Simulation summary

An O atom (bonded to 1 In and 2 Ga; 3.91 Å from the defect) at interstitial H (charge -1; as a hydroxyl; nearest metals Ga at 2.2 Å, Ga at 2.3 Å, In at 2.7 Å, Ga at 3.3 Å and Ga at 3.6 Å) in amorphous InGaO_x (In/Ga = 1/5) was studied in DFT-r2SCAN (remark: such values missed their lab check; a learned potential made the glass; the structure isn't a minimum in HSE06; it may ionize in a larger cell; metals trap two of the electrons, and in HSE06 such forms are almost never as stable as charge +1), where its ¹⁷O quadrupolar coupling constant C_Q equals 5.20 MHz and its EFG asymmetry parameter η equals 0.68.
Within LAK on r²SCAN geometries, an O atom (bonded to 3 Ga; 3.90 Å from the defect) at interstitial H (charge +1; as a hydroxyl; nearest metals Ga at 2.4 Å, Zn at 2.4 Å, Ga at 2.7 Å, Ga at 2.7 Å and Zn at 2.9 Å) in amorphous GaZnO_x (Ga/Zn = 1/1) (remark: such values missed their lab check; a learned potential made the glass; includes a lasting rearrangement of the glass) is found to have a ¹⁷O quadrupolar coupling constant C_Q of 5.19 MHz.
Within LAK on r²SCAN geometries, an O atom (bonded to 1 In and 2 Ga; 3.35 Å from the defect) at an O vacancy holding one H (charge -1; as H on metal; the missing O was bonded to 1 Ga and 2 Zn; nearest metals Zn at 1.6 Å, Ga at 1.7 Å, Zn at 2.1 Å, Zn at 3.2 Å and Ga at 3.3 Å) in a-In–Ga–Zn–O with cation ratio In:Ga:Zn = 1:1:2 (remark: such values missed their lab check; a learned potential made the glass; it may ionize in a larger cell; metals trap two of the electrons, and in HSE06 such forms are almost never as stable as charge +1) is found to have a ¹⁷O quadrupolar coupling constant C_Q of 5.37 MHz.
An O atom (bonded to 3 Ga; 2.73 Å from the defect) at an O vacancy (charge +2; the missing O was bonded to 1 In and 2 Ga; nearest metals Ga at 2.0 Å, In at 2.0 Å, Ga at 3.0 Å, Ga at 3.1 Å and Ga at 3.5 Å) in a-In–Ga–Zn–O with cation ratio In:Ga:Zn = 2:3:1 was studied in DFT-r2SCAN (remark: such values missed their lab check; a learned potential made the glass; the sign means little, as η is near 1), where its ¹⁷O quadrupolar coupling constant C_Q equals 2.72 MHz and its EFG asymmetry parameter η equals 0.96.
Within LAK on r²SCAN geometries, an O atom (bonded to 1 In, 1 Ga and 1 Zn at 1.84 to 2.09 Å) in amorphous In-Ga-Zn oxide (In:Ga:Zn = 3:2:1) (defect-free, quenched sample 4) (remark: such values missed their lab check; a learned potential made the glass; the sign means little, as η is near 1) is found to have a ¹⁷O quadrupolar coupling constant C_Q of 4.87 MHz.
An O atom (bonded to 2 In and 1 Zn; 2.39 Å from the defect) at an O vacancy (charge 0; the missing O was bonded to 3 In and 1 Zn; nearest metals Zn at 1.8 Å, In at 1.8 Å, In at 2.5 Å, In at 2.7 Å and Zn at 3.8 Å) in amorphous InZnO_x (In/Zn = 2/1) was studied in HSE06 on r²SCAN geometries (remark: such values missed their lab check; a learned potential made the glass), where its ¹⁷O quadrupolar coupling constant C_Q equals 4.28 MHz.
Within LAK on r²SCAN geometries, an O atom (bonded to 3 Ga; 3.49 Å from the defect) at an O vacancy holding one H (charge +1; as H on metal; the missing O was bonded to 3 Ga; nearest metals Ga at 1.6 Å, Ga at 2.8 Å, Ga at 3.0 Å, Ga at 3.1 Å and Ga at 3.3 Å) in amorphous Ga2O3 (remark: such values missed their lab check; a learned potential made the glass) is found to have a ¹⁷O quadrupolar coupling constant C_Q of 4.39 MHz.
Within LAK on r²SCAN geometries, an O atom (bonded to 1 Ga and 2 Zn at 1.84 to 2.00 Å) in amorphous GaZnO_x (Ga/Zn = 1/5) (pristine, quenched model 7) (remark: such values missed their lab check; a learned potential made the glass) is found to have a ¹⁷O quadrupolar coupling constant C_Q of 3.31 MHz.
Within DFT-r2SCAN, an O atom (bonded to 2 Ga and 1 Zn; 2.39 Å from the defect) at an O vacancy (charge +2; the missing O was bonded to 2 Ga and 1 Zn; nearest metals Zn at 2.1 Å, Ga at 2.4 Å, Ga at 2.6 Å, Ga at 2.9 Å and Ga at 3.2 Å) in amorphous GaZnO_x (Ga/Zn = 5/1) (remark: such values missed their lab check; a learned potential made the glass) is found to have a ¹⁷O quadrupolar coupling constant C_Q of 6.76 MHz and an EFG asymmetry parameter η of 0.22.
Within DFT-r2SCAN, an O atom (bonded to 1 In and 2 Ga; 2.71 Å from the defect) at an O vacancy holding one H (charge +1; as H on metal; the missing O was bonded to 1 In and 2 Ga; nearest metals In at 1.6 Å, Ga at 1.9 Å, Ga at 3.2 Å, In at 3.2 Å and Ga at 3.3 Å) in amorphous In-Ga oxide (In:Ga = 2:1) (remark: such values missed their lab check; a learned potential made the glass; includes a lasting rearrangement of the glass) is found to have a ¹⁷O quadrupolar coupling constant C_Q of 5.25 MHz and an EFG asymmetry parameter η of 0.73.
An O atom (bonded to 1 Ga and 3 Zn; to 1 Ga and 2 Zn without the defect; 3.78 Å from the defect) at an O vacancy (charge 0; the missing O was bonded to 4 Zn; nearest metals Zn at 1.7 Å, Zn at 1.8 Å, Zn at 2.0 Å, Zn at 3.1 Å and Zn at 3.3 Å) in amorphous Ga-Zn oxide (Ga:Zn = 1:2) was studied in DFT-r2SCAN (remark: such values missed their lab check; a learned potential made the glass), where its ¹⁷O quadrupolar coupling constant C_Q equals 3.28 MHz and its EFG asymmetry parameter η equals 0.65.
An O atom (bonded to 1 Ga and 2 Zn; 3.51 Å from the defect) at interstitial H (charge -1; as a hydroxyl; nearest metals Zn at 2.6 Å, Zn at 2.6 Å, Zn at 2.6 Å, Ga at 2.7 Å and Zn at 2.7 Å) in a-In–Ga–Zn–O with cation ratio In:Ga:Zn = 1:3:6 was studied in LAK on r²SCAN geometries (remark: such values missed their lab check; a learned potential made the glass; metals trap two of the electrons, and in HSE06 such forms are almost never as stable as charge +1; includes a lasting rearrangement of the glass), where its ¹⁷O quadrupolar coupling constant C_Q equals -4.74 MHz.
An O atom (bonded to 4 In; 2.96 Å from the defect) at an O vacancy holding one H (charge -1; as H on metal; the missing O was bonded to 3 In; nearest metals In at 1.8 Å, In at 2.1 Å, In at 2.4 Å, In at 3.4 Å and In at 3.6 Å) in amorphous InZnO_x (In/Zn = 5/1) was studied in DFT-r2SCAN (remark: such values missed their lab check; a learned potential made the glass; it may ionize in a larger cell; metals trap two of the electrons, and in HSE06 such forms are almost never as stable as charge +1), where its ¹⁷O quadrupolar coupling constant C_Q equals 3.11 MHz and its EFG asymmetry parameter η equals 0.71.
Within HSE06 on r²SCAN geometries, an O atom (bonded to 1 In, 1 Ga and 1 Zn; 3.48 Å from the defect) at an O vacancy holding one H (charge -1; as H on metal; the missing O was bonded to 3 Ga; nearest metals Ga at 1.5 Å, Ga at 2.1 Å, Ga at 2.4 Å, Ga at 3.7 Å and Ga at 3.8 Å) in a-In–Ga–Zn–O with cation ratio In:Ga:Zn = 1:4:1 (remark: such values missed their lab check; a learned potential made the glass; metals trap two of the electrons, and in HSE06 such forms are almost never as stable as charge +1; the sign means little, as η is near 1) is found to have a ¹⁷O quadrupolar coupling constant C_Q of -4.17 MHz.
An O atom (bonded to 2 In, 1 Ga and 1 Zn; 3.42 Å from the defect) at an O vacancy with one H 3.4 Å away (charge -1; as H on metal; the missing O was bonded to 3 In and 1 Ga; the metals nearest to the vacant site are Ga at 1.5 Å, Zn at 1.9 Å, Ga at 2.2 Å, Zn at 3.2 Å and Ga at 3.3 Å) in amorphous InGaZnO4 was studied in LAK on r²SCAN geometries (remark: such values missed their lab check; a learned potential made the glass; metals trap two of the electrons, and in HSE06 such forms are almost never as stable as charge +1; the sign means little, as η is near 1), where its ¹⁷O quadrupolar coupling constant C_Q equals -2.10 MHz.
An O atom (bonded to 1 In and 2 Ga; 3.90 Å from the defect) at interstitial H (charge -1; as H on metal; nearest metals Ga at 1.6 Å, In at 2.5 Å, Ga at 2.7 Å, Ga at 2.8 Å and In at 3.5 Å) in amorphous In-Ga oxide (In:Ga = 1:2) was studied in DFT-r2SCAN (remark: such values missed their lab check; a learned potential made the glass; usually not the lowest form at this charge; includes a lasting rearrangement of the glass), where its ¹⁷O quadrupolar coupling constant C_Q equals 3.77 MHz and its EFG asymmetry parameter η equals 0.37.